Ti2Sn (P63/mmc), -1.2% (10-10) biaxial strain by DFT-r2SCAN -> lattice constant c 5.554 Å, density 6.646 g/cm³, mean distance to the nearest neighbour 2.740 Å, shortest distance from Sn to its first shell of neighbours 2.721 Å, longest distance from Sn to its first shell of neighbours 3.085 Å, strain normal to the (10-10) plane 0.817 % [lab value: unstrained Ti2Sn (Ni2In type, P63/mmc): a = 4.653, c = 5.7 Å]
Bi3SbSe2Te4 (Pm) by evGW0@r2SCAN -> calculated band gap 0.5 eV
Na2NiSnO4 (P2/m), 120° spin-spiral state by PBEsol+U -> largest spin moment on one atom 1.677 μB, energy relative to the parallel start -3.316 meV per Ni atom
Zr2CoNiBi2 (P-4m2) by DFT-r2SCAN -> elastic constant C33 231.8 GPa, elastic constant C44 50.98 GPa, Poisson's ratio (Hill average) 0.286, longitudinal speed of sound in a polycrystal 4.540 km/s, transverse speed of sound in a polycrystal 2.486 km/s, elastic Debye temperature 304.2 K